α-AlPO4, -1.5% [11-20] uniaxial strain / DFT (LDA) / strain-induced change in total energy 0.488 meV/atom / applied uniaxial stress (σ > 0 for tension) -0.828 GPa
HfTi2Nb2N5 (#166), under uniaxial strain of +2.4% in the [11-20] direction, other dimensions fixed / PET-MAD-S 1.6 (machine-learned potential) / strain-induced change in total energy 6.895 meV/atom / applied uniaxial stress (σ > 0 for tension) 8.564 GPa
Pt3PdSi4 (#6), +2.25% biaxial strain in (010), no Poisson relaxation / PET-OMAD-S (machine-learned potential) / strain-induced change in total energy 17.14 meV/atom / mean in-plane stress σ_∥ (positive = tensile) 7.817 GPa
SrPbZr2O6 (#25), -1.2% [010] uniaxial strain / MACE-MPA-0+D3(BJ) (machine-learned potential) / strain-induced change in total energy 1.299 meV/atom / applied uniaxial stress (σ > 0 for tension) -2.319 GPa
NaLiTaNbO6 (#146), (0001) plane strained biaxially by -2.4% / DFT-PBE / strain-induced change in total energy 9.728 meV/atom / mean in-plane stress σ_∥ (positive = tensile) -5.466 GPa
GeBiSbTe4 (#160), (0001) plane strained biaxially by +1.6% / rVV10 / strain-induced change in total energy 3.327 meV/atom / mean in-plane stress σ_∥ (positive = tensile) 0.939 GPa
Mo2S3Se (#31), (010) plane strained biaxially by -3% / GFN1-xTB (tight binding) (remark: doubtful: it relaxed to a cell whose proportions differ from the given one's by over 8%) / strain-induced change in total energy 19.64 meV/atom / mean in-plane stress σ_∥ (positive = tensile) -5.957 GPa
33R-SiC (#160), -0.8% [0001] uniaxial strain / Tersoff (force field) / strain-induced change in total energy 1.135 meV/atom / applied uniaxial stress (σ > 0 for tension) -4.527 GPa